When AlSi2NbO8 (I-4m2) is calculated with PBEsol, the directional harmonic mean hole mass ⟨1/m$_h$*⟩⁻¹ is 1.891 m_e.
We ran GFN1-xTB (tight binding) on GeSi$_2$N$_4$ (No. 6) and found that its directional harmonic mean hole mass ⟨1/m$_h$*⟩⁻¹ is 1.956 m_e.
We ran r2SCAN on NaScSe$_2$O$_6$ (No. 62) (under +6.75% shear between [010] and [100]) (remark: doubtful: the cells may differ in a second way, such as a distortion that only some of them made, so their differences needn't come from the stated change) and found that its directional harmonic mean hole mass ⟨1/m$_h$*⟩⁻¹ is 1.939 m_e and its strain energy is 0.227 meV/atom.
When an isolated sheet of ordered Sb$_2$S$_{1.5}$Te$_{1.5}$ (isotropic in-plane strain of +0.5%) is calculated with PBE+D3(BJ) (remark: doubtful), the directional harmonic mean hole mass ⟨1/m$_h$*⟩⁻¹ is 0.422 m_e.
When tetragonal zirconium(IV) oxide (under biaxial strain of -3.6% in the (110) plane) is calculated with revPBE (remark: doubtful), the directional harmonic mean hole mass ⟨1/m$_h$*⟩⁻¹ is 1.087 m_e.
We ran LDA on ordered Sn$_{0.25}$Ge$_{0.75}$Se (No. 6) (+3% biaxial strain in (001), no Poisson relaxation) and found that its directional harmonic mean hole mass ⟨1/m$_h$*⟩⁻¹ is 0.595 m_e, its strain energy is 14.06 meV/atom and its avg. in-plane stress (+ = tension) is 3.030 GPa.
When ordered In$_{0.6}$Ga$_{0.2}$Al$_{0.2}$As (No. 160) (in the unit cell of In$_3$GaAlP$_5$) is calculated with r2SCAN, the directional harmonic mean hole mass ⟨1/m$_h$*⟩⁻¹ is 0.156 m_e.
When ordered In$_{0.2}$Al$_{0.8}$N (No. 166) (under biaxial strain of -0.75% in the (0001) plane) is calculated with PBEsol, the directional harmonic mean hole mass ⟨1/m$_h$*⟩⁻¹ is 0.647 m_e, the strain energy is 2.139 meV/atom and the avg. in-plane stress (+ = tension) is -4.831 GPa.
We ran vdW-DF-cx on ordered WS$_{1.25}$Se$_{0.75}$ (No. 156) (-1.5% biaxial strain in (0001), no Poisson relaxation) and found that its directional harmonic mean hole mass ⟨1/m$_h$*⟩⁻¹ is 0.923 m_e.
We ran rSCAN on Pb3Zr2SnO9 (Pm) and found that its directional harmonic mean hole mass ⟨1/m$_h$*⟩⁻¹ is 0.817 m_e.
We ran r2SCAN on La$_4$MgOS$_6$ (No. 186) ([0001] axis strained uniaxially by +1%) and found that its directional harmonic mean hole mass ⟨1/m$_h$*⟩⁻¹ is 0.837 m_e.
We ran LDA on zinc metasilicate (No. 72) and found that its directional harmonic mean hole mass ⟨1/m$_h$*⟩⁻¹ is 1.611 m_e.